compound; space group; theory; rigidity modulus [GPa]; Young's modulus of elasticity [GPa]; negative ratio of transverse to axial strain; volumetric mass density [g cm⁻³]; hydrostatic bulk modulus [GPa]; universal elastic anisotropy index
Ca2PdN; Cmcm; r²SCAN; 28.9; 75.0; 0.30; 4.40; 61.7; 0.40
La8GeSe4S3; R-3m; r2SCAN+rVV10; 41.0; 104; 0.27; 6.04; 76.1; 1.9
CaBi2O6; P-31m; r²SCAN; 43.5; 112; 0.29; 6.94; 80.5; 0.65
Ni2AlGe3; C222_1; r²SCAN; 82.8; 206; 0.24; 7.00; 133; 0.03
NbNi4P2; P4_2/mnm; r²SCAN; 93.3; 247; 0.32; 7.99; 230; 0.14
ScMg2Au4Al; R-3m; r²SCAN; 37.1; 99.7; 0.35; 10.7; 107; 0.52
YAlSi; P-6m2; r²SCAN; 63.5; 154; 0.21; 3.97; 84.9; 0.26
Sc2Pt3Al5; Cmc21; r²SCAN; 46.6; 125; 0.34; 7.97; 131; 0.51